formula & space group & system & functional & remark & result \\
\hline
orthorhombic ordered NbAs$_{0.5}$P$_{0.5}$(010) slab & No. 44 & 11.9 Å thin film & DFT (PBEsol) & - & density of states within about 0.2 eV of the Fermi level 0.533 states/eV per atom \\
orthorhombic MgLi$_{2}$(100) slab & No. 63 & 4.9 Å thin film & r²SCAN+D3(BJ) & - & density of states within about 0.2 eV of the Fermi level 0.527 states/eV per atom \\
rhombohedral Ni$_{2}$LaSi(11$\bar{2}$0) slab & No. 166 & 6.0 Å thin film & DFT (PBE) & - & density of states within about 0.2 eV of the Fermi level 1.017 states/eV per atom \\
Ag & - & (0001) film, about 10 Å thick & DFT (PBEsol) & - & density of states within about 0.2 eV of the Fermi level 0.300 states/eV per atom \\
hexagonal GeTe(10$\bar{1}$0) slab & No. 194 & 14.7 Å thin film & PW91 & doubtful & density of states within about 0.2 eV of the Fermi level 0.170 states/eV per atom \\
WSi$_{2}$ & - & (001)-cut slab, approx. thickness 12 Å, As instead of the outermost Si & DFT (PBE) & - & density of states within about 0.2 eV of the Fermi level 0.723 states/eV per atom \\
marcasite CrSb$_{2}$(010) slab & - & 16.9 Å thin film & DFT (PBEsol) & - & density of states within about 0.2 eV of the Fermi level 0.746 states/eV per atom; spin polarisation near the Fermi level -4.62 %; largest spin moment on one atom 3.296 μB \\
tetragonal InCu$_{2}$La$_{2}$ & No. 127 & - & DFT (PBE) & - & density of states within about 0.2 eV of the Fermi level 0.776 states/eV per atom \\